DFT results

Crystal  Symmetry  Method  max(⟨m_e*⟩, ⟨m_h*⟩) [m_e]  Heavier-to-lighter carrier mean effective mass ratio
cubic CaSc2O4  Fd-3m  r2SCAN  1.88  2.02